At the DFT-HSE06 level, CuH$_{6}$IrLi$_{2}$ in P$\bar{3}$m1, no. 164 (at the lattice parameters of NaLi$_{2}$IrH$_{6}$) shows an average nearest-neighbour interatomic distance of 1.812 Å and a mean Cu-site bond distance (CN = 6) of 2.283 Å.

According to DFT-PBEsol, Co$_{2}$FePd in P3m1, no. 156 has a net spin moment of 1.58 μB per atom.

According to PBEsol+DMFT, CoRh$_{2}$S$_{2}$Se$_{2}$ in Imma, no. 74 has a largest long-lived d-shell local moment in the paramagnetic state of 0.619 μB, a largest instantaneous d-electron local moment of 1.593 μB and a quasi-particle mass in units of the bare band mass of 1.548.

At the rev-vdW-DF2 level, Al$_{4}$Ge$_{4}$STe$_{3}$ in Pm, no. 6 shows a volume per atom of 27.1 A^3/atom.

According to WC, Cd$_{2}$Mg$_{3}$O$_{8}$Zn$_{3}$ in Cm, no. 8 (12 GPa) has a volume per atom of 12.0 A^3/atom.

According to DFT-PBEsol, CoGaSc$_{2}$ in P4/mmm, no. 123 has a net spin moment of 0.14 μB per atom.

According to MS2, Hf$_{2}$O$_{6}$SnZn in R3, no. 146 (remark: doubtful: it includes the strain energy of another functional's geometry) has a formation energy from the elements of -2.63 eV atom⁻¹.

According to DFT-HSE06, BaO$_{9}$Zr$_{4}$ in Pmmn, no. 59 (at the lattice parameters of BaTi$_{4}$O$_{9}$) has a calculated bandgap of 4.58 eV.